DFT results

At the r2SCAN+rVV10 level, tetragonal ordered CuS0.25Te0.75 in P4mm shows a formation energy from the elements of -0.12 eV/atom.
According to DFT (LDA), Pt2Ag3 in R-3m (remark: doubtful: it includes the strain energy of another functional's geometry) has a formation energy from the elements of -0.02 eV/atom.
At the DFT-HSE06 level, KInBa2Br6 in R3 shows a formation energy from the elements of -2.00 eV/atom.
According to PET-OMat-S (machine-learned potential), hexagonal NiAuCo3In intermetallic in P-6m2 has a formation energy from the elements of 0.23 eV/atom.
At the TM level, cubic Ag4InBi intermetallic in F-43m shows a formation energy from the elements of 0.01 eV/atom.
According to AM05, TaOF2 in P4/mmm has a formation energy from the elements of -2.67 eV/atom.
According to DFT (LDA), tetragonal YMn2Ga2 intermetallic in I4/mmm (remark: not the ground state) has a formation energy from the elements of -0.20 eV/atom.
According to DFT-PBEsol, Cu2ZrTe3 in Imm2 has a formation energy from the elements of -0.22 eV/atom.
According to RPA@r2SCAN, cubic scandium disilicide in Fm-3m has a formation energy from the elements of 0.19 eV/atom.
At the PET-OMat-S (machine-learned potential) level, hexagonal Mg3Y3Au2Cu intermetallic in P-62m shows a formation energy from the elements of -0.55 eV/atom.
At the MACE-MPA-0 (machine-learned potential) level, Ti2Pd5Cu in I4/mmm shows a formation energy from the elements of -0.53 eV/atom.
According to DFT-PBEsol, monoclinic hafnium titanium nitride HfTi2N3 in P2_1/m has a formation energy from the elements of -1.89 eV/atom.
At the r2SCAN+D3(BJ) level, monoclinic C4H6N6S3 in C2/c shows a formation energy from the elements of 0.02 eV/atom.
At the SevenNet-0 (machine-learned potential) level, hexagonal rubidium silver copper telluride Rb2AgCuTe2 in P-6m2 shows a formation energy from the elements of -0.63 eV/atom.
According to DFT-PBEsol, Ta4VFe3 in I4/mmm has a formation energy from the elements of -0.15 eV/atom.
At the PET-OMat-S (machine-learned potential) level, hexagonal Ru9Co intermetallic in P-6m2 shows a formation energy from the elements of 0.03 eV/atom.
According to DFT-PBEsol, BaSrHf2O6 in Fm-3m has a formation energy from the elements of -3.46 eV/atom.
According to RPA@r2SCAN, LiGa3 in Cmmm (remark: doubtful: it includes the strain energy of another functional's geometry) has a formation energy from the elements of -0.11 eV/atom.
At the DFT-r2SCAN level, monoclinic CoCu2Sn4 intermetallic in C2/m shows a formation energy from the elements of 0.05 eV/atom.
At the PET-OMat-S (machine-learned potential) level, tetragonal iron gallium silicide Fe5Ga4Si in P4/mmm shows a formation energy from the elements of -0.13 eV/atom.
At the TM level, rhombohedral Pb2Cd3S4Se in R3m (remark: doubtful: it includes the strain energy of another functional's geometry) shows a formation energy from the elements of -0.45 eV/atom.
According to PBEsol+D3(BJ), triclinic C8H6N2O2Te4 in P-1 (remark: doubtful: it includes the strain energy of another functional's geometry) has a formation energy from the elements of 0.03 eV/atom.
According to r2SCAN+rVV10, orthorhombic chromium titanium fluoride CrTiF5 in Immm (remark: doubtful: it includes the strain energy of another functional's geometry) has a formation energy from the elements of -3.21 eV/atom.
According to DFT-r2SCAN, Li5CoSeO2 in P4/mmm has a formation energy from the elements of -1.55 eV/atom.